Calculated properties

r2SCAN gives Y2RuPdGa4 in Amm2 a 4s orbital population per Ga atom (occupied states) of 1.1, a band center ε_4s − E<sub>F</sub> of occupied Ga states of -6.69 eV, a 4p orbital population per Ga atom (occupied states) of 2.2 and a band center ε_4p − E<sub>F</sub> of occupied Ga states of -2.86 eV. r2SCAN+U predicts that triclinic Ag<sub>2</sub>MnAuCl<sub>8</sub> in P-1, no. 2 has a 4d orbital population per Ag atom (occupied states) of 9.8, a band center ε_4d − E<sub>VBM</sub> of occupied Ag states of -2.09 eV, a 3d orbital population per Mn atom (occupied states) of 5.1, a band center ε_3d − E<sub>VBM</sub> of occupied Mn states of -4.00 eV, a 5d orbital population per Au atom (occupied states) of 9.1 and a band center ε_5d − E<sub>VBM</sub> of occupied Au states of -4.23 eV. r2SCAN gives tetragonal Ti<sub>2</sub>NbSi<sub>2</sub> in P4/mbm, no. 127 a 3d orbital population per Ti atom (occupied states) of 3.0, a band center ε_3d − E<sub>F</sub> of occupied Ti states of -1.80 eV, a 4d orbital population per Nb atom (occupied states) of 4.4, a band center ε_4d − E<sub>F</sub> of occupied Nb states of -1.85 eV, a 3p orbital population per Si atom (occupied states) of 3.0 and a band center ε_3p − E<sub>F</sub> of occupied Si states of -3.42 eV. r2SCAN+rVV10 predicts that triclinic Hg<sub>3</sub>Bi<sub>4</sub>Sb<sub>2</sub> in P-1, no. 2 has a 5s orbital population per Sb atom (occupied states) of 1.8, a band center ε_5s − E<sub>F</sub> of occupied Sb states of -9.20 eV, a 5p orbital population per Sb atom (occupied states) of 3.4 and a band center ε_5p − E<sub>F</sub> of occupied Sb states of -3.00 eV. r2SCAN gives YNi3 in R-3m a 4d orbital population per Y atom (occupied states) of 2.3, a band center ε_4d − E<sub>F</sub> of occupied Y states of -2.67 eV, a 3d orbital population per Ni atom (occupied states) of 8.8 and a band center ε_3d − E<sub>F</sub> of occupied Ni states of -1.98 eV. r2SCAN predicts that cubic La<sub>2</sub>MnGa<sub>6</sub> in Fm-3m, no. 225 has a 5d orbital population per La atom (occupied states) of 2.3, a band center ε_5d − E<sub>F</sub> of occupied La states of -2.45 eV, a 4f orbital population per La atom (occupied states) of 0.2, a band center ε_4f − E<sub>F</sub> of occupied La states of -1.52 eV, a 3d orbital population per Mn atom (occupied states) of 5.6 and a band center ε_3d − E<sub>F</sub> of occupied Mn states of -2.71 eV. r2SCAN predicts that Ca2Mn3CuGe4 in P-4m2 has a 3d orbital population per Mn atom (occupied states) of 5.6, a band center ε_3d − E<sub>F</sub> of occupied Mn states of -3.19 eV, a 3d orbital population per Cu atom (occupied states) of 9.7, a band center ε_3d − E<sub>F</sub> of occupied Cu states of -3.34 eV, a 4s orbital population per Ge atom (occupied states) of 1.5 and a band center ε_4s − E<sub>F</sub> of occupied Ge states of -9.07 eV. r2SCAN predicts that Pd4Au7 in P-1 has a 4d orbital population per Pd atom (occupied states) of 9.4, a band center ε_4d − E<sub>F</sub> of occupied Pd states of -2.08 eV, a 5d orbital population per Au atom (occupied states) of 9.7 and a band center ε_5d − E<sub>F</sub> of occupied Au states of -4.07 eV. r2SCAN predicts that tetragonal LaAgIn<sub>2</sub> in I4/mmm, no. 139 has a 5d orbital population per La atom (occupied states) of 2.5, a band center ε_5d − E<sub>F</sub> of occupied La states of -2.09 eV, a 4f orbital population per La atom (occupied states) of 0.1, a band center ε_4f − E<sub>F</sub> of occupied La states of -1.66 eV, a 4d orbital population per Ag atom (occupied states) of 9.7 and a band center ε_4d − E<sub>F</sub> of occupied Ag states of -5.04 eV. r2SCAN gives cubic Pd<sub>13</sub>S<sub>3</sub> in Fd-3m, no. 227 a 4d orbital population per Pd atom (occupied states) of 9.3, a band center ε_4d − E<sub>F</sub> of occupied Pd states of -2.62 eV, a 3p orbital population per S atom (occupied states) of 4.2 and a band center ε_3p − E<sub>F</sub> of occupied S states of -6.03 eV. r2SCAN predicts that rhombohedral Li<sub>2</sub>AgGe in R-3m, no. 166 has a 4d orbital population per Ag atom (occupied states) of 9.8, a band center ε_4d − E<sub>F</sub> of occupied Ag states of -5.22 eV, a 4s orbital population per Ge atom (occupied states) of 1.5, a band center ε_4s − E<sub>F</sub> of occupied Ge states of -8.57 eV, a 4p orbital population per Ge atom (occupied states) of 3.7 and a band center ε_4p − E<sub>F</sub> of occupied Ge states of -2.58 eV. r2SCAN predicts that orthorhombic Sc<sub>7</sub>Sn<sub>3</sub>N<sub>2</sub> in Cmmm, no. 65 has a 3d orbital population per Sc atom (occupied states) of 1.8, a band center ε_3d − E<sub>F</sub> of occupied Sc states of -2.42 eV, a 5s orbital population per Sn atom (occupied states) of 1.4, a band center ε_5s − E<sub>F</sub> of occupied Sn states of -8.20 eV, a 5p orbital population per Sn atom (occupied states) of 3.3 and a band center ε_5p − E<sub>F</sub> of occupied Sn states of -2.88 eV. r2SCAN predicts that Ba5Ag2Sn in I4/mcm has a 5p orbital population per Ba atom (occupied states) of 6.0, a band center ε_5p − E<sub>F</sub> of occupied Ba states of -14.54 eV, a 4d orbital population per Ag atom (occupied states) of 9.9, a band center ε_4d − E<sub>F</sub> of occupied Ag states of -4.93 eV, a 5s orbital population per Sn atom (occupied states) of 1.8 and a band center ε_5s − E<sub>F</sub> of occupied Sn states of -6.59 eV. r2SCAN gives orthorhombic Hf<sub>3</sub>MnB<sub>7</sub> in Cmcm, no. 63 a 5d orbital population per Hf atom (occupied states) of 3.0, a band center ε_5d − E<sub>F</sub> of occupied Hf states of -3.88 eV, a 3d orbital population per Mn atom (occupied states) of 5.7, a band center ε_3d − E<sub>F</sub> of occupied Mn states of -2.93 eV, a 2p orbital population per B atom (occupied states) of 2.5 and a band center ε_2p − E<sub>F</sub> of occupied B states of -5.28 eV. r2SCAN predicts that tetragonal Mg<sub>7</sub>InSn<sub>2</sub> in I4/mmm, no. 139 has a 5s orbital population per In atom (occupied states) of 1.6, a band center ε_5s − E<sub>F</sub> of occupied In states of -6.12 eV, a 5p orbital population per In atom (occupied states) of 4.0, a band center ε_5p − E<sub>F</sub> of occupied In states of -2.56 eV, a 5s orbital population per Sn atom (occupied states) of 1.7 and a band center ε_5s − E<sub>F</sub> of occupied Sn states of -8.14 eV. r2SCAN gives tetragonal Ca<sub>2</sub>Ni<sub>3</sub>GaGe<sub>4</sub> in P-4m2, no. 115 a 4s orbital population per Ge atom (occupied states) of 1.5, a band center ε_4s − E<sub>F</sub> of occupied Ge states of -8.93 eV, a 4p orbital population per Ge atom (occupied states) of 3.2 and a band center ε_4p − E<sub>F</sub> of occupied Ge states of -3.35 eV. r2SCAN predicts that orthorhombic Fe<sub>3</sub>RhIr in Cmcm, no. 63 has a 3d orbital population per Fe atom (occupied states) of 6.5, a band center ε_3d − E<sub>F</sub> of occupied Fe states of -3.48 eV, a 4d orbital population per Rh atom (occupied states) of 8.4, a band center ε_4d − E<sub>F</sub> of occupied Rh states of -3.25 eV, a 5d orbital population per Ir atom (occupied states) of 8.1 and a band center ε_5d − E<sub>F</sub> of occupied Ir states of -3.33 eV. r2SCAN+rVV10 predicts that orthorhombic Ba<sub>2</sub>ZnSb in Amm2, no. 38 has a 5p orbital population per Sb atom (occupied states) of 4.9 and a band center ε_5p − E<sub>F</sub> of occupied Sb states of -2.28 eV. r2SCAN+U gives monoclinic Zn<sub>2</sub>NiSeO<sub>6</sub> in C2/c, no. 15 a 3d orbital population per Zn atom (occupied states) of 9.9, a band center ε_3d − E<sub>VBM</sub> of occupied Zn states of -5.04 eV, a 3d orbital population per Ni atom (occupied states) of 8.2, a band center ε_3d − E<sub>VBM</sub> of occupied Ni states of -2.58 eV, a 4p orbital population per Se atom (occupied states) of 1.4 and a band center ε_4p − E<sub>VBM</sub> of occupied Se states of -7.27 eV. r2SCAN predicts that MgZn14Ga in Amm2 has a 3d orbital population per Zn atom (occupied states) of 10, a band center ε_3d − E<sub>F</sub> of occupied Zn states of -7.98 eV, a 4s orbital population per Ga atom (occupied states) of 1.7, a band center ε_4s − E<sub>F</sub> of occupied Ga states of -6.79 eV, a 4p orbital population per Ga atom (occupied states) of 3.5 and a band center ε_4p − E<sub>F</sub> of occupied Ga states of -3.92 eV. r2SCAN predicts that hexagonal Zr<sub>2</sub>Co<sub>12</sub>P<sub>7</sub> in P-6, no. 174 has a 4d orbital population per Zr atom (occupied states) of 3.2, a band center ε_4d − E<sub>F</sub> of occupied Zr states of -3.36 eV, a 3d orbital population per Co atom (occupied states) of 7.9, a band center ε_3d − E<sub>F</sub> of occupied Co states of -2.40 eV, a 3p orbital population per P atom (occupied states) of 3.7 and a band center ε_3p − E<sub>F</sub> of occupied P states of -5.76 eV. r2SCAN gives monoclinic BaGe<sub>7</sub>N<sub>10</sub> in Pc, no. 7 a 5p orbital population per Ba atom (occupied states) of 6.0, a band center ε_5p − E<sub>VBM</sub> of occupied Ba states of -11.81 eV, a 4s orbital population per Ge atom (occupied states) of 0.8, a band center ε_4s − E<sub>VBM</sub> of occupied Ge states of -9.91 eV, a 4p orbital population per Ge atom (occupied states) of 1.2 and a band center ε_4p − E<sub>VBM</sub> of occupied Ge states of -4.41 eV. r2SCAN predicts that TbCu2In in Fm-3m has a 5p orbital population per In atom (occupied states) of 2.6 and a band center ε_5p − E<sub>F</sub> of occupied In states of -2.52 eV. r2SCAN gives TmFe2Ge2 in I4/mmm a 4p orbital population per Ge atom (occupied states) of 3.2 and a band center ε_4p − E<sub>F</sub> of occupied Ge states of -3.57 eV. r2SCAN+rVV10 predicts that triclinic C<sub>18</sub>H<sub>17</sub>BrO<sub>4</sub> in P-1, no. 2 has a 2p orbital population per C atom (occupied states) of 2.7, a band center ε_2p − E<sub>VBM</sub> of occupied C states of -5.34 eV, a 1s orbital population per H atom (occupied states) of 0.7, a band center ε_1s − E<sub>VBM</sub> of occupied H states of -5.86 eV, a 2p orbital population per O atom (occupied states) of 4.2 and a band center ε_2p − E<sub>VBM</sub> of occupied O states of -4.47 eV. r2SCAN gives trigonal Y<sub>3</sub>Ga<sub>5</sub>TiO<sub>14</sub> in P321, no. 150 a 3d orbital population per Ti atom (occupied states) of 1.9, a band center ε_3d − E<sub>VBM</sub> of occupied Ti states of -2.83 eV, a 2p orbital population per O atom (occupied states) of 4.9 and a band center ε_2p − E<sub>VBM</sub> of occupied O states of -1.90 eV. r2SCAN+U predicts that hexagonal Rb<sub>2</sub>PuSi<sub>3</sub>O<sub>9</sub> in P6<sub>3</sub>/m, no. 176 has a 3p orbital population per Si atom (occupied states) of 0.9, a band center ε_3p − E<sub>VBM</sub> of occupied Si states of -4.84 eV, a 2p orbital population per O atom (occupied states) of 5.1 and a band center ε_2p − E<sub>VBM</sub> of occupied O states of -3.04 eV. r2SCAN predicts that tetragonal Ca<sub>2</sub>Rh<sub>5</sub>B<sub>2</sub>Bi in P4/mbm, no. 127 has a 6p orbital population per Bi atom (occupied states) of 3.4 and a band center ε_6p − E<sub>F</sub> of occupied Bi states of -4.00 eV. r2SCAN predicts that orthorhombic LaGa<sub>4</sub>Al<sub>2</sub> in Immm, no. 71 has a 4p orbital population per Ga atom (occupied states) of 2.2, a band center ε_4p − E<sub>F</sub> of occupied Ga states of -3.53 eV, a 3p orbital population per Al atom (occupied states) of 1.8 and a band center ε_3p − E<sub>F</sub> of occupied Al states of -3.68 eV. r2SCAN gives orthorhombic YbY<sub>2</sub>RhPd<sub>2</sub>Pb<sub>3</sub> in Amm2, no. 38 a 4d orbital population per Rh atom (occupied states) of 8.4, a band center ε_4d − E<sub>F</sub> of occupied Rh states of -2.27 eV, a 4d orbital population per Pd atom (occupied states) of 9.3, a band center ε_4d − E<sub>F</sub> of occupied Pd states of -3.29 eV, a 6s orbital population per Pb atom (occupied states) of 1.4 and a band center ε_6s − E<sub>F</sub> of occupied Pb states of -9.12 eV. r2SCAN predicts that Hf3CuAl3Ge2 in P-62m has a 4s orbital population per Ge atom (occupied states) of 1.2, a band center ε_4s − E<sub>F</sub> of occupied Ge states of -10.08 eV, a 4p orbital population per Ge atom (occupied states) of 3.0 and a band center ε_4p − E<sub>F</sub> of occupied Ge states of -4.15 eV. r2SCAN predicts that tetragonal KNaWO<sub>2</sub>F<sub>4</sub> in P4/nmm, no. 129 has a 3p orbital population per K atom (occupied states) of 6.0, a band center ε_3p − E<sub>VBM</sub> of occupied K states of -11.50 eV, a 5d orbital population per W atom (occupied states) of 3.0, a band center ε_5d − E<sub>VBM</sub> of occupied W states of -4.47 eV, a 2p orbital population per O atom (occupied states) of 4.9 and a band center ε_2p − E<sub>VBM</sub> of occupied O states of -1.02 eV.